Calculated properties

* the gas-phase dissociative electron attachment e⁻ + W(vtms)(CO)4 → W(vtms)(CO)3⁻ (rearranged) + CO, vtms: vinyltrimethylsilane: B2GP-PLYP-D3(BJ)//ωB97X-D3(BJ) (remark: not checked against measurements) thermochemical threshold energy at 0 K 0.11 eV
* gas-phase dissociative ionization e⁻ + FeCp(SiH3)(CO) → Fe(SiH3)(CO)⁺ (rearranged) + Cp + 2 e⁻: r2SCAN-D4//ωB97X-D3(BJ) (remark: not checked against measurements; a ground state's spin is unsure) thermochemical threshold energy at 0 K 11.15 eV
* gas-phase dissociative ionization e⁻ + As(OH)(OiPr)2 → As(OiPr)2 + OH⁺ + 2 e⁻: B2GP-PLYP-D3(BJ)//ωB97X-D3(BJ) (remark: not checked against measurements) thermochemical threshold energy at 0 K 16.78 eV
* gas-phase dissociative ionization e⁻ + TiH(iPr)3 → Ti(iPr)3⁺ (rearranged) + H + 2 e⁻: r2SCAN-D4//ωB97X-D3(BJ) (remark: not checked against measurements) thermochemical threshold energy at 0 K 7.92 eV
* the gas-phase dissociative electron attachment e⁻ + Co(CF3)(CO)3 → Co(CO)3⁻ + CF3: B2GP-PLYP-D3(BJ)//ωB97X-D3(BJ) (remark: not checked against measurements; the double hybrid and the other functionals disagree; a ground state's spin is unsure) thermochemical threshold energy at 0 K -2.05 eV
* EI fragmentation Sb(NCO)$_3$ + e⁻ → [NCO]⁺ + Sb(NCO)$_2$ + 2e⁻ (gas phase): CCSD(T)//ωB97X-D3(BJ) (remark: not checked against measurements) thermochemical threshold energy at 0 K 15.14 eV
* gas-phase dissociative electron attachment e⁻ + Te(NH2)(OtBu) → Te(OtBu)⁻ + NH2: CCSD(T)//ωB97X-D3(BJ) (remark: not checked against measurements) thermochemical threshold energy at 0 K 0.55 eV
* the gas-phase dissociative electron attachment e⁻ + LaCl2(NEt2) → LaCl2 + NEt2⁻: CCSD(T)//ωB97X-D3(BJ) (remark: not checked against measurements) thermochemical threshold energy at 0 K 3.11 eV
* gas-phase dissociative ionization e⁻ + SePhCl → SeCl + Ph⁺ + 2 e⁻: B2GP-PLYP-D3(BJ)//ωB97X-D3(BJ) (remark: not checked against measurements) thermochemical threshold energy at 0 K 11.32 eV
* gas-phase DEA reaction ZrF$_4$(AsH$_3$) + e⁻ → ZrF$_3$(AsH$_3$) + F⁻: CCSD(T)//ωB97X-D3(BJ) (remark: not checked against measurements) thermochemical threshold energy at 0 K 3.46 eV
* gas-phase dissociative ionization e⁻ + Hf(vinyl)(NMe2)3 → Hf(NMe2)3⁺ + C2H3 + 2 e⁻: r2SCAN-D4//ωB97X-D3(BJ) (remark: not checked against measurements) thermochemical threshold energy at 0 K 8.88 eV
* gas-phase dipolar dissociation e⁻ + Mn(SiH$_3$)(CO)$_5$ → Mn(SiH$_3$)(CO)$_4$⁻ + CO⁺ + e⁻: PBE0-D3(BJ)//ωB97X-D3(BJ) (remark: not checked against measurements) thermochemical threshold energy at 0 K 13.29 eV